{"formula": "alpha-tantalum hemicarbide", "sg": "P-3m1", "case": "(0001) face", "xc": "the study of adsorption in BEEF-vdW (on RPBE's structures)", "BEEF-vdW error estimate for E_ads(O) [eV]": 0.30}